{"formula": "zinc blende GaAs", "case": "Pd substitutional on Ga, charge -1, spin 1, about C3v symmetry, nucleus: Ga with 4 As at 2.42 to 2.46 Å, 4.09 Å from the atom with the most spin, mean of 3 alike", "xc": "r2SCAN on HSE06 geometries", "remark": "the ground state is unsure; sensitive to the k-mesh", "net spin within the atom's Voronoi cell [electrons]": 0.004}
{"formula": "amorphous indium gallium oxide with an atomic In:Ga ratio of 3:1", "case": "In atom (bonded to 5 O; 3.77 Å from the defect) at an O vacancy with one H 3.2 Å away (charge -1; as H on metal; the missing O was bonded to 4 In; the metals nearest to the vacant site are In at 1.8 Å, In at 1.8 Å, In at 2.4 Å, In at 3.8 Å and In at 3.8 Å)", "xc": "LAK on r2SCAN geometries", "remark": "such values missed their lab check, which had only other elements; a learned potential made the glass; metals trap two of the electrons, and in HSE06 such forms are almost never as stable as charge +1", "¹¹⁵In NMR quadrupolar coupling parameter C_Q [MHz]": 203}
{"formula": "the reaction N2O* → NO* + N* on Ru(0001) precovered with 1.9 (Cp) per nm²", "case": "1.59 nm² cell", "xc": "harmonic transition-state theory on optB88-vdW//rev-vdW-DF2", "remark": "the same calculation in rev-vdW-DF2 missed its lab check on clean surfaces' barriers", "log10 of the forward rate constant in s⁻¹ at 200 °C": 11.6, "log10 of the forward rate constant in s⁻¹ at 300 °C": 11.8, "log10 of the forward rate constant in s⁻¹ at 400 °C": 12.0, "log10 of the backward rate constant in site⁻¹ s⁻¹ at 300 °C and unit coverages": -5.9, "log₁₀ of the reaction probability per gas-surface collision at 300 °C, without blocking by the layer": 0.0}
{"formula": "TaAs", "sg": "I4₁md", "case": "freestanding 2.34-nm-thick (001)-oriented thin film, 16-atomic-layer slab, asymmetrically terminated, topmost layer Ta", "xc": "RPBE on rescaled r2SCAN geometries", "remark": "not checked against measurements; the relaxation wasn't fully converged", "energy ΔE above the bulk crystalline phase (T = 0 K) [eV/atom]": 0.180, "energy relative to bulk, normalised to the nominal surface area (T = 0 K) [J m⁻²]": 1.91}
{"formula": "Ge(111) with one H on each top Ge atom", "case": "etch step (*Ge)3GeCl + H2O(g) → (*Ge)2GeCl(OH) + *GeH (H2O breaking the Ge-Ge back bond), 1.25 nm² surface cell", "xc": "ωB97M-V//r2SCAN+rVV10", "remark": "not checked against measurements", "adsorption energy before reaction (negative if bound) [eV]": -0.21, "ΔE from the separated reactants to the product [eV]": 0.81}
{"formula": "YMg2Cu9", "sg": "P63/mmc", "case": "r2SCAN structure", "xc": "HSE06 + Boltzmann transport with a constant relaxation time", "remark": "the same calculation in r2SCAN missed its lab check on Hall coefficients for a constant mean free path; so anisotropic that a polycrystal's value can lie far from the mean", "ordinary low-field Hall coefficient RH for B ∥ a at 295 K (negative for electrons) [×10⁻¹⁰ m³/C]": 0.697, "ordinary weak-field Hall coefficient at 295 K with the field along the c axis (negative for electron-like carriers) [×10⁻¹⁰ m³/C]": -1.25, "orientation-averaged normal Hall coefficient at 295 K (low field, negative for n-type conduction) [×10⁻¹⁰ m³/C]": 0.050}
{"formula": "amorphous In-Ga oxide (In:Ga = 1:5)", "case": "O atom (neighbours Ga at 1.85 Å (which has 5 O), Ga at 1.88 Å (5 O), Ga at 1.94 Å (4 O); 2.62 Å from the defect) at an O vacancy (charge 0; the missing O was bonded to 3 Ga; nearest metals Ga at 1.5 Å, Ga at 1.6 Å, Ga at 2.1 Å, Ga at 3.3 Å and Ga at 3.4 Å)", "xc": "r²SCAN", "remark": "not checked against measurements; a learned potential made the glass; with the core hole its sign may differ", "initial-state O 1s binding energy relative to the average for oxygen in the defect-free film [eV]": 0.43, "initial-state O 1s core-level shift (CLS) from the same atom's binding energy in the pristine structure [eV]": 0.54}
{"formula": "ordered Mg₀.₅Zn₀.₅Se", "sg": "P4̄m2", "case": "Ge substitutional on Zn, alloy with an ordered atomic arrangement", "xc": "r2SCAN+rVV10 with HSE06 band edges", "remark": "such peaks were too low in GaN", "PL peak position for radiative electron capture by the +1 charge state [eV]": 1.05}
{"formula": "the gas-phase ligand exchange TiHCl3 + SiH4 → TiH2Cl2 + SiH3Cl", "xc": "PBE0-D3(BJ)//ωB97X-D3(BJ)", "remark": "not checked against measurements", "enthalpy of reaction at 298 K [kJ/mol]": 112.0}
{"formula": "reaction MoO2(acac)2(g) + 3/4 Al(CH3)3(g) → Mo(s) + 3/4 Al(acac)(CH3)2(g) + 1/2 CH2CCHCCH(g) + 9/2 HCHO(g)", "case": "acac: acetylacetonate", "xc": "r2SCAN+rVV10//rev-vdW-DF2", "remark": "this method missed its lab check, putting depositions too far uphill", "electronic energy of reaction [eV]": 7.53, "reaction free energy ΔG(T = 200 °C, pi = 1 bar for each gas) [eV]": 4.05, "reaction free energy ΔG(T = 300 °C, pi = 1 bar for each gas) [eV]": 3.41, "reaction free energy ΔG(T = 400 °C, pi = 1 bar for each gas) [eV]": 2.78}
{"formula": "GaP", "sg": "F4̄3m", "case": "H interstitial at the P-core Lomer dislocation, Burgers vector 1/2⟨110⟩, line along ⟨110⟩, glide plane (001), core structure: 5/7 ring, one defect per 15.4 Å of line", "xc": "dielectric-dependent r2SCAN hybrid on r2SCAN geometries", "remark": "the same calculation in r2SCAN missed its lab check in Si; may be much too strong, as the cell's other dislocations add to the shear; includes the potential of a charged line, which depends on the cell; the crystal between the cell's cores is strongly sheared", "binding energy to the dislocation (positive = attractive) for a mid-gap Fermi level, charge state -1 at the core and +1 in the bulk [eV]": 1.26}
{"formula": "α-Al₂O₃", "case": "Zn-Zr pair (Zn_Al–Zr_Al), charge -1, spin 1/2, about C1 symmetry, nucleus: Zr with 6 O at 1.96 to 2.23 Å, part of the defect and with the most spin", "xc": "PBEsol on HSE06 geometries", "net spin within the atom's Voronoi cell [electrons]": 0.659}
{"formula": "nitrided SiO₂/4H-SiC (polar faces)", "case": "O vacancy with added 2 H (charge +2; 1.3 Å into the amorphous SiO2 from the interface at the Si face (0001) of 4H-SiC; nearest its centre are Si at 1.4 Å, H at 1.6 Å and O at 1.7 Å) in a stack", "xc": "PBEsol on HSE06 geometries", "remark": "atoms' shifts narrowly missed their lab check; one small model of the interface", "initial-state Si 2p BE with the defect minus that without it, for one atom 1.4 Å from the defect center [eV]": 0.13, "initial-state O 1s BE with the defect minus that without it, for one atom 1.7 Å from the defect center [eV]": 0.68, "initial-state O 1s BE with the defect minus that without it, for one atom 1.8 Å from the defect center [eV]": 0.35, "initial-state N 1s BE with the defect minus that without it, for one atom 2.0 Å from the defect center [eV]": 0.62, "initial-state Si 2p BE with the defect minus that without it, for one atom 2.5 Å from the defect center [eV]": 0.42, "initial-state Si 2p BE with the defect minus that without it, for one atom 2.8 Å from the defect center [eV]": 0.72}
{"formula": "substitutional rhenium on an iridium site in a-Ir₄₅Ta₅₅", "case": "averaged over the different sites", "xc": "r²SCAN", "remark": "a learned potential made the glass", "QTAIM charge of Re [e]": -0.56, "Bader volume of Re [Å^3]": 17.8, "on-site magnetic moment of Re [Bohr magnetons]": 0, "shortest Re–X distance (X = any atom) [Å]": 2.62}
{"formula": "V_N with OH added near the Si₃N₄/Si(001) interface", "case": "located in Si, interface 1 at a distance of 0.1 Å", "xc": "HISS", "remark": "one site in one model; one charge is only metastable; the passivant doesn't stay bonded at the defect; the same calculation in HSE06 missed its lab check", "ε(+1/0) − E_VBM, Si [eV]": -0.42, "ε(0/-1) − E_VBM, Si [eV]": 2.85, "ε(0/-2) − E_VBM, Si [eV]": 2.36, "ε(-1/-2) − E_VBM, Si [eV]": 1.86}
{"formula": "zinc-blende BP", "sg": "F-43m", "case": "Pd on B's site", "xc": "r2SCAN with HSE06 band edges", "remark": "such peaks were too low in GaN", "PL peak position for radiative electron capture by the +1 charge state [eV]": 0.99}
{"formula": "(0001) face of beta-Si₃N₄ carrying 6.0 NH₂ sites and 6.0 NH sites per nm²", "case": "band of the rock of CH3 bonded to Si (the lower in wavenumber of 2 such; one mode per cell) at the reacting site after the step N-H* + SiMe2(NMe2)2 → N-SiMe2(NMe2)* + HNMe2, cell area 1.5 nm²", "xc": "rev-vdW-DF2", "remark": "such values missed their lab check in r2SCAN+rVV10; the product may have lower forms", "harmonic frequency ω [cm^-1]": 735}
{"formula": "zircon-type ZrSiO₄", "case": "vacant Si site, charge 0, spin 1, about C1 symmetry, nucleus: O with 1 Si at 1.63 Å and 2 Zr at 2.16 to 2.24 Å, 3.32 Å from the atom with the most spin", "xc": "DD-PBE0 on HSE06 geometries", "remark": "a lower, rearranged state exists; the state is in doubt", "¹⁷O isotropic hyperfine coupling constant [MHz]": -1.51, "¹⁷O anisotropic hfi parameter (A∥ − a)/2 [MHz]": -1.32, "quadrupolar coupling constant χ of oxygen-17 [MHz]": -2.59, "net spin within the atom's Voronoi cell [electrons]": 0.012}
{"formula": "wurtzite InN", "case": "O interstitial, q = +1, S = 1/2, no electron-phonon scattering, orientational average", "xc": "r2SCAN + T-matrix and Boltzmann transport", "remark": "this method missed its lab check on dopants that give free carriers; the defect's scattering is probably a little low; leaves out scattering by the defect's spin or reorientation; rough, as an atom is too loosely held to be harmonic", "kL (300 K, defect conc. 1e17 cm⁻³) [W/m-K]": 118, "lattice thermal conductivity at 300 K for a defect concentration of 1 × 10¹⁸ cm⁻³ [W/m-K]": 116, "lattice thermal conductivity at 300 K for a defect concentration of 1 × 10¹⁹ cm⁻³ [W/m-K]": 100, "kph (300 K, defect conc. 1e20 cm⁻³) [W/m-K]": 55.3, "lattice part of the thermal conductivity at 300 K with 1 × 10²¹ defects per cm³ [W/m-K]": 20.0}
{"formula": "amorphous indium gallium oxide with an atomic In:Ga ratio of 1:1", "case": "In atom (bonded to 6 O; 2.66 Å from the defect) at interstitial H (charge +1; as a hydroxyl; nearest metals In at 2.5 Å, In at 2.6 Å, In at 2.7 Å, Ga at 2.8 Å and Ga at 2.8 Å)", "xc": "HSE06 on r2SCAN geometries", "remark": "such values missed their lab check, which had only other elements; a learned potential made the glass; includes a lasting rearrangement of the glass", "¹¹⁵In NMR quadrupolar coupling parameter C_Q [MHz]": -156}
{"formula": "cubic diamond (C)", "case": "F interstitial, defect charge -1, concentration 1e20 cm⁻³, carrier-phonon scattering not included", "xc": "PBEsol (partly with r2SCAN force constants) + T-matrix and Boltzmann transport", "remark": "the same calculation in r2SCAN missed its lab check on dopants that give free carriers; from a small supercell, whose images affect the defect strongly; rough, as an atom is too loosely held to be harmonic", "defect contribution to the mean phonon scattering rate at 4 THz [ns⁻¹]": 2.8, "defect contribution to the mean phonon scattering rate at 6 THz [ns⁻¹]": 3.1, "defect contribution to the mean phonon scattering rate at 8 THz [ns⁻¹]": 3.0, "defect contribution to the mean phonon scattering rate at 12 THz [ns⁻¹]": 15, "defect contribution to the mean phonon scattering rate at 16 THz [ns⁻¹]": 92, "defect contribution to the mean phonon scattering rate at 24 THz [ns⁻¹]": 110}
{"formula": "ZnO(0001) (wurtzite, hydroxylated, 5.6 bridging OH/nm²)", "case": "surface Zn atom (bonded to 4 O; 1.3 Å below the adsorbate-free surface's top heavy atom; one of 2 alike) beside the adsorbed product of the step O-H* + ZnMe2 → O-ZnMe* + CH4, 0.92 nm⁻² coverage", "xc": "PBEsol ΔSCF on r2SCAN+rVV10 geometries", "remark": "its lab check passed, but had no case like this; the slab has an unscreened polarization field; the slab's own field lowers the top's lines by roughly 0.2 eV against the substrate's; its calibration, in a metal, may not carry over; the product may have lower forms", "Zn 2p3/2 binding energy (referenced to the vacuum level of the adsorbate-free surface, calibrated to one measured line) [eV]": 1024.38}
{"formula": "densified form of amorphous SiO₂", "case": "reaction Si-O + HCl → Si-Cl + H-O of one molecule with one Si-O bond, single site chosen for a low-energy product: bond length 1.65 Å, Si under attack with 4 O neighbors, departing O with 2 Si neighbors and a bond angle of 123°", "xc": "transition-state theory on r2SCAN+rVV10", "remark": "not checked against measurements; the glass is a bond-switching model; no tunnelling or back reaction", "log10 of the pre-exponential factor in s⁻¹ at 900 °C, including the zero-point contribution": 13.0}
{"formula": "Pt2 cluster on Rh(111)", "case": "unreacted on the surface", "xc": "RPBE", "remark": "the same calculation in r2SCAN+rVV10 missed its lab check", "E(heaped or upright) − E(flat-lying) [eV]": 1.78}
{"formula": "amorphous phase of In-Ga-Zn-O with 1:3:6 cation stoichiometry", "case": "In atom (with a share of the trapped electrons; neighbours O at 2.18, 2.18, 2.28 and 2.34 Å; nearest metal In at 3.16 Å; 2.04 Å from the defect) at an O vacancy (charge 0; the missing O was bonded to 3 In and 1 Zn; nearest metals In at 2.0 Å, Zn at 2.4 Å, In at 2.5 Å, In at 2.5 Å and In at 3.0 Å)", "xc": "r²SCAN", "remark": "a learned potential made the glass; it may ionize in a larger cell", "number of s electrons gained within the atom's sphere on introducing the defect": 0.18}
{"formula": "Si(OH)₂(CH₃)(OSiH₃) + H₃PO₄ → CH₄ + Si(OH)₂(OSiH₃)(OP(O)(OH)₂) in aqueous solution", "case": "1 M in pure H2O, no dissociation, no explicit solvent waters", "xc": "ωB97M-V/C-PCM//B3LYP-D4", "remark": "checked against only a few measurements", "ΔG of reaction (25 °C) [kJ/mol]": -96.7}
{"formula": "W(110), with half a layer of O in threefold hollows (2×1)", "case": "recoil ejection of O from the surface, kick 25° from the outward normal at a random open azimuth to the O atom, which has 3 O-W bonds to the surface and is outermost, 1.13 nm² cell at 0 K", "xc": "r2SCAN molecular dynamics", "remark": "this method missed its lab check on differences between elements' cohesive energies; from the kinematics of one elastic head-on hit from behind, so not a sputtering threshold", "He ion energy required to give the threshold recoil in a head-on elastic collision [eV]": 12.4, "Ne ion energy required to give the threshold recoil in a head-on elastic collision [eV]": 8.03, "Ar ion energy required to give the threshold recoil in a head-on elastic collision [eV]": 9.71, "Kr ion energy required to give the threshold recoil in a head-on elastic collision [eV]": 14.7, "Xe ion energy required to give the threshold recoil in a head-on elastic collision [eV]": 20.5, "electron beam energy at the knock-on threshold [keV]": 54.9}
{"formula": "cubic Y2O3", "sg": "Ia-3", "case": "N on O's site next to N on O's site, in its lowest form at each charge", "xc": "DD-r2SCAN", "remark": "the supercell may bias an open shell's anisotropy; not checked against measurements", "lowest principal value of the force dipole tensor at defect charge q = +2, Fermi level at the top of the valence band (positive when it dilates the crystal) [eV]": 0.6, "elastic dipole tensor, middle principal component, q = +2, EF at VBM, positive if the defect expands the lattice [eV]": 6.8, "largest principal elastic dipole component, q = +2, Fermi level referenced to and set at the VBM (positive sign for lattice dilation) [eV]": 11.8}
{"formula": "CaO", "sg": "Fm3̄m", "xc": "r²SCAN", "Bader charge of Ca on the site beside 6 O [e]": 1.52, "Bader charge of O on the site beside 6 Ca [e]": -1.52}
{"formula": "splitting of CH₃NCCH₂* into CH₃N* and CH₂C* on the Ni₂Al₃(101̄1) surface with aluminum as the outermost layer", "xc": "harmonic transition-state theory on optB88-vdW//rev-vdW-DF2", "remark": "the same calculation in rev-vdW-DF2 missed its lab check on barriers; the barrier may be far too high, as the path may not begin at the reactant's lowest pose", "log10 of the forward rate constant in s⁻¹ at 200 °C": -2.7, "log10 of the forward rate constant in s⁻¹ at 300 °C": 0.1, "log10 of the forward rate constant in s⁻¹ at 400 °C": 2.1, "log10 of the backward rate constant in site⁻¹ s⁻¹ at 300 °C and unit coverages": -5.8, "common logarithm of the reaction probability per molecule striking the surface from the gas at 300 °C": 0.0}
{"formula": "subsurface interstitial B under the Si/Ti-terminated C54-TiSi₂(131) surface", "case": "lattice labelled with a < b < c, θ = 1.4 B atoms nm⁻², preferred site 2.15–4.3 Å deep", "xc": "rev-vdW-DF2", "maximum relaxation distance of any host atom [Å]": 0.32, "elastic strain energy stored in the host lattice [eV]": 1.08}
{"formula": "hexagonal SiC (4H, P6₃mc) containing 3.8×10²⁰ Al atoms/cm³ in place of 0.781% of the C atoms", "case": "ordered array of neutral impurities on quasi-cubic (k) sites, 4 nearest-neighbor Si, pure host's r2SCAN lattice, local symmetry 3m, spin-orbit coupling neglected", "xc": "LAK on r2SCAN geometries", "remark": "not checked against measurements; another form is close in energy, and other methods may prefer it", "hole–dopant scattering potential (rms matrix element × cell volume) for states 0.31 Å⁻¹ apart and 0.06 eV from the band edge [eV Å³]": 71}